Within PBE+D4, a (11$\bar{2}$0)-oriented Cd$_{2}$SSe surface [R3m] (thickness t = 6.3 Å) is found to have a calculated smallest valence-to-conduction band gap at the same k-point of 1.660 eV. Pb4SnSeTe4 [R3m] was studied in DFT-LDA, where its calculated smallest valence-to-conduction band gap at the same k-point equals 0.377 eV. Within HSE06 hybrid DFT, YScN2 [P4/mmm] is found to have a calculated smallest valence-to-conduction band gap at the same k-point of 1.014 eV. Within HSE06@PBE, a (11$\bar{2}$0)-oriented Pb$_{3}$SSe$_{2}$ surface [P$\bar{3}$m1] (thickness t = 8.7 Å) is found to have a calculated smallest valence-to-conduction band gap at the same k-point of 1.856 eV.